Calculated properties

At the vdW-DF3-opt2 level, tetragonal Ni3Zr5 in P4/mmm, tetragonal shows a DOS within ~0.2 eV of E_F of 1.072 states/eV per atom.